First-principles data

Formula, Space group, System, Method, Remark, Result
ditantalum nitride, P-31m, "Ag impurity, rich limits from the elemental reference phases or the onset of spontaneous vacancy formation, neglecting secondary compound phases", optB86b-vdW on r2SCAN geometries, the same calculation in r2SCAN missed its lab check, "equilibrium activation energy of diffusion by Ta vacancies, from its most stable site (Ta-rich) 6.19 eV; equilibrium activation energy of diffusion by Ta vacancies, from its most stable site (N-rich) 4.64 eV"
Ta2C, P-3m1, "dissolved W, rich limits set by the pure elements or spontaneous vacancies, ignoring other compounds", optB86b-vdW on r2SCAN geometries, the same calculation in r2SCAN missed its lab check, "equilibrium activation energy of diffusion by Ta vacancies, from its most stable site (Ta-rich) 9.06 eV; equilibrium activation energy of diffusion by Ta vacancies, from its most stable site (C-rich) 8.06 eV"
tantalum carbide, Fm-3m, "Li impurity, rich limits from the elemental reference phases or the onset of spontaneous vacancy formation, neglecting secondary compound phases", RPBE on r2SCAN geometries, the same calculation in r2SCAN missed its lab check; may not be converged with the cell's size; this route is in doubt, "equilibrium activation energy of diffusion by Ta vacancies, from its most stable site (Ta-rich) 7.23 eV; equilibrium activation energy of diffusion by Ta vacancies, from its most stable site (C-rich) 6.82 eV"
TaSi2, P6222, "dissolved Co, rich limits set by the pure elements or spontaneous vacancies, ignoring other compounds", RPBE on r2SCAN geometries, the same calculation in r2SCAN missed its lab check; this route is in doubt, "equilibrium activation energy of diffusion by Ta vacancies, from its most stable site (Ta-rich) 9.56 eV; equilibrium activation energy of diffusion by Ta vacancies, from its most stable site (Si-rich) 6.50 eV"
tantalum nitride, P-6m2, "Mo impurity, rich limits from the elemental reference phases or the onset of spontaneous vacancy formation, neglecting secondary compound phases", optB86b-vdW on r2SCAN geometries, the same calculation in r2SCAN missed its lab check, "equilibrium activation energy of diffusion by Ta vacancies, from its most stable site (Ta-rich) 7.09 eV; equilibrium activation energy of diffusion by Ta vacancies, from its most stable site (N-rich) 4.42 eV"